Computed values

V₅Ru₆Si (Cmmm) by r2SCAN meta-GGA -> density of states N(E) averaged over approximately E_F ± 0.4 eV 1.006 states/eV per atom
La₃FeAl₃Si₂ (P31m) by HISS -> density of states N(E) averaged over approximately E_F ± 0.4 eV 0.334 states/eV per atom
Y₃RuAl₃Sn₂ (P31m), neutral Ru_Al, 27-atom cell by HSE06 hybrid DFT -> density of states N(E) averaged over approximately E_F ± 0.4 eV 0.287 states/eV per atom
PdNiSb (F-43m) by HSE06 hybrid DFT -> density of states N(E) averaged over approximately E_F ± 0.4 eV 0.456 states/eV per atom
TiSi₃TaC₅ (P3m1), Zr_Ta, 1 in 4 by HSE06 hybrid DFT -> density of states N(E) averaged over approximately E_F ± 0.4 eV 0.168 states/eV per atom
In8N5As3 (P3m1), neutral In vacancy (site 7 of 8), 48-atom cell by r2SCAN+SOC (remark: doubtful) -> density of states N(E) averaged over approximately E_F ± 0.4 eV 0.163 states/eV per atom
Au₄Ga₃Sn₃ (P3m1) by TPSS (remark: doubtful) -> density of states N(E) averaged over approximately E_F ± 0.4 eV 0.356 states/eV per atom
YCu₂Zn₃ (P6/mmm), Au_Cu, 1 in 12 by DFT (PBEsol) -> density of states N(E) averaged over approximately E_F ± 0.4 eV 0.453 states/eV per atom
BaSc₄Al₅ (P4/mmm), Zn_Al (site 3 of 3), 1 in 20 by HSE06 hybrid DFT -> density of states N(E) averaged over approximately E_F ± 0.4 eV 0.440 states/eV per atom
CoS (P-3m1), Ni substituting for Co, 1 in 18 by DFT (PBEsol) -> density of states N(E) averaged over approximately E_F ± 0.4 eV 0.793 states/eV per atom
MgMoRh₂ (P4/mmm) by rev-vdW-DF2 -> density of states N(E) averaged over approximately E_F ± 0.4 eV 0.653 states/eV per atom
BaEuFe2O5 (P4/mmm) by DFT (PBEsol) (remark: not the ground state) -> density of states N(E) averaged over approximately E_F ± 0.4 eV 1.069 states/eV per atom, spin polarization near the Fermi level 41.33 %, highest spin magnetic moment among all atomic sites 6.298 μB
Pt₂ZnSi₂ (C2/m) by DFT (PBEsol) -> density of states N(E) averaged over approximately E_F ± 0.4 eV 0.271 states/eV per atom, modulus of rigidity (Hill average) 62.08 GPa, Hill Young's modulus E_H 165.1 GPa, ν (Hill average) 0.330
YHfIr₂ (Immm) by HSE06 hybrid DFT -> density of states N(E) averaged over approximately E_F ± 0.4 eV 0.417 states/eV per atom
Y₈CP₃Se₃ (R3̄m), neutral Cᵢ, 30-atom cell by HSE06 hybrid DFT -> density of states N(E) averaged over approximately E_F ± 0.4 eV 0.338 states/eV per atom
Ca₃EuBi₂Sb₄ (Cm) by r2SCAN meta-GGA -> density of states N(E) averaged over approximately E_F ± 0.4 eV 0.828 states/eV per atom, spin polarization near the Fermi level 54.93 %, highest spin magnetic moment among all atomic sites 6.470 μB